First-principles data

* Mo(110) with no preadsorbed species, band of the Mo-C stretch of C bonded to three Mo and O (one mode per cell) at the reacting site after the step Ru(dmbd)(CO)3 → Ru(dmbd)(CO)2* + CO* (dmbd = 2,3-dimethylbutadiene), A_cell = 1.1 nm²: rev-vdW-DF2 (remark: the product may have lower forms) mean bond distance of the stretching bonds 2.167 Å
* hydroxylated (001) face of monoclinic-phase HfO2 with bridge-bonded OH at an areal density of 7.6 nm⁻², band of the O-H stretch of hydrogen-bonded OH bonded to two Hf (the lower in wavenumber of 2 such; one mode per cell) at the reacting site after the step O-H* + MoO2Cl2 → O-MoO2Cl* + HCl, A_cell = 1.1 nm²: r2SCAN+rVV10 (remark: the product may have lower forms) mean bond distance of the stretching bonds 1.002 Å, longitudinal Cartesian force constant between the bonded atoms 32.1 eV/Å², H-bond contact distance between H and O 1.72 Å
* 4H-SiC(0001), with one OH on each top Si atom, band of the antisymmetric Mo-O stretch of O bonded to Mo (mixed with the Si-O stretch of O bonded to Mo and Si; one mode per cell) at the reacting site after the step O-H* + MoO2Cl2 → O-MoO2Cl* + HCl, 1.0 nm² cell: r2SCAN+rVV10 (remark: an idealized termination; the product may have lower forms) mean bond distance of the stretching bonds 1.684 Å, longitudinal Cartesian force constant between the bonded atoms 48.5 eV/Å², participation of the named motion in the band 47 %
* α-cristobalite SiO2(101) with a single-silanol density of 4.9 nm⁻², band of the Si-O stretch of OH bonded to Si (mixed with the bend of OH bonded to Si; motion of the slab's own bonds; 5 modes per cell) at the reacting site before the step O-SiMe3* + SiCl4 → O-SiCl3* + SiMe3Cl (earlier: SiMe3(NMe2) binds at O-H and loses NMe2 as HNMe2), A_cell = 1.6 nm²: r2SCAN+rVV10 mean bond distance of the stretching bonds 1.629 Å, longitudinal Cartesian force constant between the bonded atoms 26.4 eV/Å², participation of the named motion in the band 52 %
* amorphous InGaZnO4 with 6.9 OH/nm², band of the Sn-O stretch of O bonded to Ga, In and Sn (mixed with the In-O stretch of O bonded to Ga, In and Sn; Ga-O stretch of O bonded to Ga, In and Sn; one mode per cell) at the reacting site after the step O-SnMe3* + H2O → O-SnMe2(OH)* + CH4 (earlier: SnMe4 binds at O-H and loses Me as CH4), A_cell = 1.2 nm²: DFT-PBEsol (remark: one small patch, and a learned potential made the glass; another conformer than in r2SCAN+rVV10; the product may have lower forms) mean bond distance of the stretching bonds 2.050 Å
* Ru(0001), with a quarter layer of O in hcp hollows (2×2), band of the antisymmetric C-H stretch of CH3 bonded to Al (2 modes per cell) at the reacting site after the step AlMe3 → AlMe2* + Me*, 1.0 nm² cell: rev-vdW-DF2 (remark: the product may have lower forms) mean bond distance of the stretching bonds 1.103 Å
* Ir(111) with no preadsorbed species, band of the symmetric C-H stretch of CH2 bonded to C and Ir (one mode per cell) at the reacting site after the step Pt(MeCp)Me3 → C9H15Pt* + H* (Pt(MeCp)Me3 dissociates at a C-H bond of the ring's methyl), A_cell = 1.0 nm²: DFT-PBEsol (remark: the product may have lower forms) mean bond distance of the stretching bonds 1.100 Å
* β-Si3N4(0001) with 6.0 NH2 and 6.0 NH per nm², band of the C-C stretch of CH3 bonded to C (mixed with the rock of CH3 bonded to C; skeletal bend at C bonded to three C and N; the highest in wavenumber of 3 such; 4 modes per cell) at the reacting site after the step N-H* + Mo(NtBu)2(NMe2)2 → N-Mo(NtBu)2(NMe2)* + HNMe2, 1.5 nm² cell: rev-vdW-DF2 (remark: the product may have lower forms) mean bond distance of the stretching bonds 1.539 Å
* hydroxylated hexagonal La2O3(0001) with 10.0 × 10¹⁴ OH per cm², band of the Mo-O stretch of O bonded to La and Mo (one mode per cell) at the reacting site after the step O-H* + MoO2Cl2 → O-MoO2Cl* + HCl, A_cell = 1.2 nm²: rev-vdW-DF2 (remark: one of several forms of this termination; the product may have lower forms) mean bond distance of the stretching bonds 1.760 Å
* pristine GaN(10-10), band of the symmetric C-H stretch of CH3 bonded to Si (the higher in wavenumber of 2 such; 2 modes per cell) at the reacting site after the step SiMe3(NMe2) → SiMe3* + NMe2*, A_cell = 1.0 nm²: DFT-PBEsol (remark: the product may have lower forms) mean bond distance of the stretching bonds 1.104 Å
* Rh(111) with no preadsorbed species, band of the Si-H stretch of SiH bonded to three Rh (one mode per cell) at the reacting site before the step SiH3* → SiH2* + H* (earlier: SiH4 dissociates at its bond to H), A_cell = 1.0 nm²: DFT-PBEsol (remark: two H had left the Si atom beforehand, which the equation doesn't show) mean bond distance of the stretching bonds 1.505 Å
* otherwise unpassivated Si(001)-2×1 surface, band of the Si-Cl stretch of Cl bonded to Si (one mode per cell) at the reacting site before the step Cl* + H* → HCl(g) (at neighbouring atoms of two dimers in one row (Si-Cl and Sn-H)), A_cell = 2.4 nm²: rev-vdW-DF2 mean bond distance of the stretching bonds 2.093 Å
* TiN(111), with a full layer of O in the places of the next N, and H on one O in three, band of the symmetric Ti-O stretch of OH bonded to three Ti (mixed with the symmetric Ti-O stretch of O bonded to three Ti; the lower in wavenumber of 2 such; one mode per cell), 0.9 nm² cell: DFT-PBEsol (remark: an idealized termination) mean bond distance of the stretching bonds 2.129 Å
* hydroxylated α-Al2O3(1-102) surface with 4.1 terminal and 4.1 bridging OH groups per nm², band of the antisymmetric C-H stretch of CH3 bonded to Si (6 modes per cell) at the reacting site after the step O-H* + SiMe3(NMe2) → O-SiMe3* + HNMe2, A_cell = 1.2 nm²: r2SCAN+rVV10 (remark: the product may have lower forms) mean bond distance of the stretching bonds 1.096 Å, longitudinal Cartesian force constant between the bonded atoms 29.7 eV/Å²
* Al(111) with no preadsorbed species, band of the antisymmetric Mo-Cl stretch of Cl bonded to Al and Mo (mixed with the antisymmetric Al-Mo stretch of Mo bonded to four Al and four Cl; Al-Cl stretch of Cl bonded to Al and Mo; one mode per cell) at the reacting site after the step MoCl5 → MoCl4* + Cl*, A_cell = 1.1 nm²: r2SCAN+rVV10 (remark: the product may have lower forms) mean bond distance of the stretching bonds 2.426 Å, longitudinal Cartesian force constant between the bonded atoms 6.5 eV/Å², participation of the named motion in the band 35 %
* pristine InAs(110), band of the symmetric Si-C stretch of CH3 bonded to Si (one mode per cell) at the reacting site after the step SiMe3(NMe2) → SiMe3* + NMe2*, A_cell = 1.6 nm²: DFT-PBEsol (remark: the product may have lower forms) mean bond distance of the stretching bonds 1.872 Å
* pristine m-ZrO2(-111) surface, band of the C-H stretch of CH3 bonded to N (the lower in wavenumber of 2 such; one mode per cell) at the reacting site after the step SiMe3(NMe2) → SiMe3* + NMe2*, A_cell = 1.3 nm²: DFT-PBEsol (remark: the product may have lower forms) mean bond distance of the stretching bonds 1.136 Å
* W(110) with no preadsorbed species, band of the Mo-Cl stretch of Cl bonded to Mo (one mode per cell) at the reacting site before the step MoO2Cl* → MoO2* + Cl* (earlier: MoO2Cl2 dissociates at its bond to Cl), A_cell = 1.1 nm²: rev-vdW-DF2 (remark: other bonds also changed, which the equation doesn't show) mean bond distance of the stretching bonds 2.295 Å
* clean Ge(001)-2×1, band of the Ge-B stretch of BH2 bonded to two Ge (mixed with the skeletal bend at GeH bonded to B and two Ge; the higher in wavenumber of 2 such; one mode per cell) at the reacting site after the step BH3(g) → BH2* + H* (at the two atoms of one dimer (bare Ge and bare Ge)), 2.6 nm² cell: rev-vdW-DF2 (remark: other bonds also changed, which the equation doesn't show; the product may have lower forms) mean bond distance of the stretching bonds 2.014 Å